{"formula": "SiFI2(ads) on NbSi2(10-12) with Si termination", "xc": "rev-vdW-DF2", "remark": "some starts fell apart, so it may be short-lived", "d_min(Si–Nb), adsorbate Si to surface Nb [Å]": 2.56, "d_min(I–Si), adsorbate I to surface Si [Å]": 3.08, "d_min(I–Nb), adsorbate I to surface Nb [Å]": 3.12, "r(F–Si) within the adsorbate [Å]": 1.62, "maximum Si-I bond length within the adsorbate [Å]": 2.70}